| crystal | symmetry | system | functional | remark | result | expt. |
|---|---|---|---|---|---|---|
| Au8SeF6 | No. 148 | - | DFT-PBEsol | - | calculated band gap Eg 0.00 eV | - |
| SrAg2SnSi | No. 107 | - | DFT-PBEsol | - | incompressibility 71 GPa | - |
| Mg2Cu3As | No. 166 | - | DFT-HSE06 | - | calculated band gap Eg 0.00 eV | - |
| MgAs2O6 | No. 162 | - | PET-OMAD-S (machine-learned potential) | - | frequency of the lowest Γ-point optical mode (negative values denote imaginary frequencies) 186.3 cm-1; average lattice thermal conductivity at 300 K 15.47 W/mK; κph(300 K) perpendicular to the c axis 19.53 W/mK; κL along the c axis at 300 K 7.368 W/mK; mean phonon thermal conductivity κph at 300 K, excluding phonon-isotope scattering 15.60 W/mK | - |
| MnVFe10 | C2/m | - | MS-PBEl | doubtful | near-Fermi-level density of states (DOS, window half-width ≈ 0.4 eV) 0.740 states/eV per atom; spin polarization ratio near the Fermi energy 29.75 %; largest local magnetic moment (spin contribution) 2.275 Bohr magnetons | - |
| ZnAs2 (zinc diarsenide) | No. 98 | - | DFT-HSE06 | doubtful: it includes the strain energy of another functional's geometry | formation energy -0.17 eV/atom | ZnAs2 (P21/c): formation enthalpy -10 kcal/mol (298 K) |
| B3NP2 | No. 44 | - | DD-RSH-CAM | - | calculated smallest direct gap 2.016 eV | - |
| ordered LaZnGe0.5Sn0.5 | No. 38 | - | DFT-PBEsol | - | near-Fermi-level density of states (DOS, window half-width ≈ 0.4 eV) 0.635 states/eV per atom | - |
| Ba2TlIO6 | R-3 | - | RS-DDH | - | calculated band gap Eg 3.71 eV | - |
| Ta2Pt3 | No. 139 | - | DFT-PBEsol | - | near-Fermi-level density of states (DOS, window half-width ≈ 0.2 eV) 0.887 states/eV per atom | - |
| Cd6S4SeTe | No. 156 | - | PET-OMat-S (machine-learned potential) | - | Hill-averaged shear modulus GH 15.93 GPa; polycrystalline Young's modulus (Hill) 42.97 GPa; elastic stiffness c11 69.55 GPa; elastic stiffness c12 38.83 GPa; elastic stiffness c13 32.52 GPa; elastic stiffness c33 80.69 GPa | - |
| Ni2Ga | No. 140 | 8 GPa | DFT-r2SCAN | - | frequency of the lowest Γ-point optical mode (negative values denote imaginary frequencies) -38.65 cm-1 | - |
| Sr2LaRuO6 | No. 148 | - | DFT-r2SCAN | not the ground state | net spin moment 0.30 μ_B/atom | - |
| W2CSi | Pmn21 | - | DFT-PBEsol | - | calculated band gap Eg 0.00 eV | - |
| CaZnIn | No. 12 | - | r2SCAN+SOC | - | volume 23.7 Å³/atom | - |
| ScRhAu4 | C2/m | - | PET-OMAD-S (machine-learned potential) | without LO-TO splitting | highest phonon wavenumber at q = 0 (without LO–TO splitting) 226 cm-1 | - |